Calculated properties

lead bromide (PbBr2), 2D form | r²SCAN | electron affinity 4.1 eV
indium gallium phosphide (InGa2P3) [Cmc21], uniaxially strained by +2% along [100] | PBE | volume 23 Å³/atom